HSE06+D3(BJ) predicts that Sc substituting for Zr in 1T-ZrTe2 (P-3m1) (1 in 9) (remark: doubtful: it includes the strain energy of another functional's geometry) has a substitution energy of -0.40 eV.
GGA-PBEsol gives Na substituting for Ba (site 2 of 2) in 6H-BaFeO3 (P63/mmc) (1 in 6) a substitution energy of 4.14 eV.